r2SCAN meta-GGA predicts that Sr2ScSbO6 in C2/m has a lattice constant a of 9.831 Å, a lattice constant b of 5.685 Å and a lattice constant c of 5.717 Å.
r2SCAN meta-GGA gives Ti substituting for Ni in L12 Ni3Sn in Pm-3m (1 in 24) a lattice constant a of 3.710 Å, a mean distance from the doped site to its 12 nearest neighbours of 2.650 Å and a change in volume per atom of 1.771 %.
r2SCAN+rVV10 predicts that Sn3Te4 (tin telluride) in R-3m has a lattice constant a of 4.279 Å and a lattice constant c of 42.28 Å.
DFT (PBEsol) gives As_Bi in Y2BiO2 (yttrium bismuth oxide) in I4/mmm (site fraction 1/5) a lattice constant a of 3.834 Å, a lattice constant c of 13.23 Å, a mean distance from the doped site to its 20 nearest neighbours of 3.744 Å and a change in volume per atom of -0.940 %.
rev-vdW-DF2 gives ZrW2O8 in C2/m a lattice constant a of 10.31 Å, a lattice constant b of 5.950 Å, a lattice constant c of 5.856 Å, a density of 5.425 g/cm³, a mean distance to the nearest neighbour of 1.813 Å and a mean distance from Zr to its 6 nearest neighbours of 2.084 Å. In the lab, ZrW2O8 (cubic, ordered, P213) shows a density of 5.0345 g/cm³ (0.3 K).
DFT (PBEsol) gives HgSe in Pmn21 a lattice constant a of 11.83 Å, a lattice constant b of 4.128 Å, a lattice constant c of 6.556 Å, a density of 8.699 g/cm³, a mean distance to the nearest neighbour of 2.588 Å and a shortest distance between two atoms of 2.576 Å. Experimentally, HgSe (sphalerite, F-43m) has a density of 8.25 g/cm³.
DFT (PBEsol) gives SnGe13 in Cm a lattice constant a of 7.037 Å, a lattice constant b of 4.062 Å and a lattice constant c of 23.31 Å.
r2SCAN meta-GGA predicts that N substituting for S (site 1 of 6) in MgCd2S3 in P3m1 (1 in 18) has a lattice constant a of 4.076 Å, a lattice constant c of 19.88 Å, a mean distance from the doped site to its 4 nearest neighbours of 2.104 Å and a change in volume per atom of -2.871 %.
DFT (PBEsol) gives Br substituting for Cl in Rb2MnHgCl6 in I4/mmm (1 in 18) (remark: not the ground state) a lattice constant a of 7.259 Å, a lattice constant c of 10.21 Å, a mean distance from the doped site to its 2 nearest neighbours of 2.647 Å and a change in volume per atom of 1.201 %.
r2SCAN+D3(BJ) gives HfPtS2Se2 in P3m1 a lattice constant a of 3.651 Å and a lattice constant c of 11.41 Å.
DFT (PBEsol) predicts that Pb substituting for Eu in KEuPdO3 in C2/m (1 in 6) has a lattice constant a of 13.08 Å, a lattice constant b of 3.890 Å, a lattice constant c of 7.340 Å, a mean distance from the doped site to its 7 nearest neighbours of 2.468 Å and a change in volume per atom of 0.590 %.
DFT (PBEsol) predicts that Mn substituting for Ni (next to 12 Ni) in Ni7Sn in Fm-3m (1 in 28) has a lattice constant a of 7.165 Å, a mean distance from the doped site to its 12 nearest neighbours of 2.543 Å and a change in volume per atom of 0.333 %.